When MnP-type MoAs in Pnma (+4.5% shear strain between [001] and [010]) is calculated with rMS-RPBEl, the density of states within about 0.2 eV of the Fermi energy is 0.550 states/eV per atom.
When Ca4Se3 in R-3m (+1% biaxial strain in the (11-20) plane) is calculated with PBEsol, the density of states within about 0.2 eV of the Fermi energy is 0.224 states/eV per atom, the E(ε) − E(0) is 1.367 meV atom⁻¹ and the average in-plane normal stress (+ tensile, − compressive) is 0.808 GPa.
When intermetallic BaMg₂Pd in Cmcm is calculated with PBEsol (remark: doubtful: the k-mesh, or the interpolation on it, may be too coarse), the density of states within about 0.2 eV of the Fermi energy is 0.606 states/eV per atom.
When In₂AsB₂P₅ in I4̄m2 is calculated with PBEsol, the density of states within about 0.2 eV of the Fermi energy is 0.414 states/eV per atom.